First-principles data

| Crystal | Symmetry | System | Method | Remark | Formation energy (EF = Eg/2) [eV] |
|---|---|---|---|---|---|
| orthorhombic RbAuSe | Cmcm | Se monovacancy, growth conditions giving the lowest defect formation energy | r²SCAN+rVV10 with HSE06 band edges | - | 1.60 |
| Zn2GaPN4 | I-4 | Ga on Zn's site, site 2a at 0 0 0, in equilibrium with the phases into which the crystal would decompose | r²SCAN with HSE06 band edges | - | 0.01 |
| Ag2MgGeS4 | I-4 | Ag on Mg's site, in the growth that favours it most | r²SCAN with HSE06 band edges | further charges may be stable | 0.10 |
| rhombohedral La3YO6 | R-3 | N-on-O substitution, 18f (0.03, 0.21, 0.41), growth conditions giving the lowest defect formation energy | r²SCAN with HSE06 band edges | - | 1.49 |
| tetragonal CdZnS2 | P-4m2 | Al-on-Zn substitution, growth conditions giving the lowest defect formation energy | r²SCAN with HSE06 band edges | - | -0.55 |
| orthorhombic Y4GeO8 | Pnma | N-on-O substitution, 4c site (0.4, 0.25, 0.31), most favorable growth conditions for this defect | r²SCAN with HSE06 band edges | - | 2.23 |
| orthorhombic CuHg2InS4 | Pmn21 | Cu antisite on the In site, growth conditions giving the lowest defect formation energy | r²SCAN with HSE06 band edges | further charges may be stable | 0.73 |
| tetragonal InAsS4 | I-4 | Sn-on-In substitution, growth conditions giving the lowest defect formation energy | r²SCAN+rVV10 with HSE06 band edges | further charges may be stable | 0.60 |
| Ba(BF4)2 | C2/m | Na on Ba's site, in the growth that favours it most | r²SCAN with HSE06 band edges | further charges may be stable | -1.69 |
| cubic Rb2PtCl6 | Fm-3m | K-on-Rb substitution, growth conditions giving the lowest defect formation energy | r²SCAN+rVV10 with HSE06 band edges | - | 0.13 |
| monoclinic YAl7N8 | Cm | Y antisite on the Al site, 2a site, fractional coordinates 0.1, 0, 0.67, growth limit where the defect forms most readily | r²SCAN with HSE06 band edges | - | 1.09 |
| monoclinic BaPd(PO4)2 | C2/m | Cr-on-Pd substitution, assuming phase equilibrium with the bulk decomposition products | r²SCAN with HSE06 band edges | further charges may be stable | -0.05 |
| rhombohedral MoTeO6 | R-3 | H interstitial, assuming phase equilibrium with the bulk decomposition products | r²SCAN with HSE06 band edges | - | -0.68 |
| yttrium gallium garnet (Y3Ga5O12) | - | H interstitial, growth conditions giving the lowest defect formation energy | r²SCAN with HSE06 band edges | - | 0.62 |
| orthorhombic Rb4Mg3H10 | Cmce | Li interstitial, assuming phase equilibrium with the bulk decomposition products | r²SCAN with HSE06 band edges | further charges may be stable | 0.50 |
| LaPdSbO6 | P312 | N on O's site, in equilibrium with the phases into which the crystal would decompose | r²SCAN with HSE06 band edges | - | 4.50 |
| orthorhombic Ba3CaSi2 | Ibam | Si monovacancy, growth conditions giving the lowest defect formation energy | r²SCAN with HSE06 band edges | further charges may be stable | 0.35 |
| hexagonal La3CuSnSe7 | P63 | Cu monovacancy, growth conditions giving the lowest defect formation energy | r²SCAN+rVV10 with HSE06 band edges | further charges may be stable | 0.30 |
| monoclinic MgP4 | P21/c | Se-on-P substitution, 4e site at (0.25, 0.21, 0.75), most favorable growth conditions for the defect | r²SCAN with HSE06 band edges | - | 1.14 |
| tetragonal AgInSe2 | - | N-on-Se substitution, growth conditions giving the lowest defect formation energy | r²SCAN+rVV10 with HSE06 band edges | - | 3.30 |
| tetragonal Cu2InBSe4 | I-4 | Se antisite on the In site, growth conditions giving the lowest defect formation energy | r²SCAN with HSE06 band edges | - | 1.43 |
| cubic MgCd7Te8 | F-43m | H interstitial, growth conditions giving the lowest defect formation energy | r²SCAN+rVV10 with HSE06 band edges | - | 1.99 |
| spinel Y2MgS4 | - | Zr-on-Y substitution, growth conditions giving the lowest defect formation energy | r²SCAN with HSE06 band edges | further charges may be stable | -0.61 |
| BaGa2Ge2O8 | P21/c | Si on Ga's site, site 4e at 0.07 0.69 0.06, in the growth that favours it most | r²SCAN with HSE06 band edges | - | -0.78 |
| monoclinic ZrO2 | - | C-on-O substitution, 4e site at (0.43, 0.17, 0.66), most favorable growth conditions for the defect | r²SCAN with HSE06 band edges | further charges may be stable | 3.41 |
| monoclinic Cs3Pr2PmS6 | C2/m | Mg-on-Pm substitution, growth conditions giving the lowest defect formation energy | r²SCAN+rVV10 with HSE06 band edges | further charges may be stable | 1.02 |
| monoclinic PdP2 | C2/c | C-on-P substitution, growth conditions giving the lowest defect formation energy | r²SCAN with HSE06 band edges | - | 2.58 |
| monoclinic ScSe2 | C2/m | As-on-Se substitution, 4i site, fractional coordinates 0.46, 0, 0.79, growth regime where this defect forms most readily | r²SCAN with HSE06 band edges | - | 1.75 |
| YBiSe3 | P21/m | Sn on Bi's site, in the growth that favours it most | r²SCAN+rVV10 with HSE06 band edges | - | 0.33 |
| rutile SnO2 | P42/mnm | Cu-on-Sn substitution, growth conditions giving the lowest defect formation energy | r²SCAN with HSE06 band edges | - | 2.85 |
| tetragonal Sr3Ga2O6 | I4/mmm | F-on-O substitution, Wyckoff position 8g (0, 0.5, 0.08), chemical potential limit giving the lowest defect formation energy | r²SCAN with HSE06 band edges | - | -0.09 |
| Ba3S4I2 | C2/c | F on I's site, in equilibrium with the phases into which the crystal would decompose | r²SCAN+rVV10 with HSE06 band edges | further charges may be stable | 1.31 |